Simulation summary

## La3Te2I2 (R-3m)
vdW-DF3-opt2 results
calculated VBM–CBM gap: 0.00 eV

## NaCl-type neptunium antimonide
r2SCAN+rVV10 results
calculated VBM–CBM gap: 0.00 eV

## CoTcO3 (P1)
r2SCAN meta-GGA results
calculated VBM–CBM gap: 0.86 eV

## ordered BSe0.5S0.5 (P2/m)
HSE06 hybrid DFT results
calculated VBM–CBM gap: 2.73 eV

## CoThI6 (P-31c)
r2SCAN+U results
calculated VBM–CBM gap: 2.30 eV

## Gd3Rh2In4 (P-62m)
r2SCAN meta-GGA results
calculated VBM–CBM gap: 0.00 eV

## Li3CuFe2O6 (C2/m)
r2SCAN+U results
calculated VBM–CBM gap: 0.79 eV

## CaAgP (Pnma)
HSE06 hybrid DFT results
calculated VBM–CBM gap: 0.88 eV